Computed values

r2SCAN+rVV10 gives Nb₂PtTe₆ (C2/m) an elastic constant (C11) of 40.7 GPa, an elastic constant (C12) of 12.7 GPa, an elastic constant (C13) of 17.8 GPa, an elastic constant (C22) of 94.5 GPa, an elastic constant (C23) of 20.7 GPa and an elastic constant (C33) of 98.2 GPa.
DFT-r2SCAN predicts that Y₃Ag₃TeS₈ (R3̄m) has an elastic constant (C11) of 119 GPa, an elastic constant (C12) of 45.3 GPa, an elastic constant (C13) of 40.1 GPa, an elastic constant (C33) of 69.5 GPa, an elastic constant (C44) of 6.5 GPa and an elastic constant (C14) of 1.8 GPa.
DFT-r2SCAN predicts that PbZn₄SiTeO₁₀ (Pnma) has an elastic constant (C11) of 216 GPa, an elastic constant (C12) of 75.9 GPa, an elastic constant (C13) of 80.4 GPa, an elastic constant (C22) of 175 GPa, an elastic constant (C23) of 81.9 GPa and an elastic constant (C33) of 183 GPa.
r2SCAN+rVV10 gives C₁₂H₁₄N₄S₂ (P1̄) an elastic constant (C44) of 8.1 GPa, an elastic constant (C55) of 5.8 GPa, an elastic constant (C66) of 10.3 GPa, an elastic constant (C14) of -2.9 GPa, an elastic constant (C15) of 2.0 GPa and an elastic constant (C16) of -6.4 GPa.